MnTiF₆ (Fm3̄m), -1% uniaxial strain along [111]
functional: PBEsol+U
cell volume per atom: 15.5 Å³/atom

Ni5SiP (P4/mmm)
functional: DFT-r2SCAN
cell volume per atom: 10.9 Å³/atom

SrScCuTe₃ (P2₁/m)
functional: DFT-PBEsol
cell volume per atom: 27.7 Å³/atom

Be₄MgSe₄Te (Imm2)
functional: mBEEF
cell volume per atom: 19.8 Å³/atom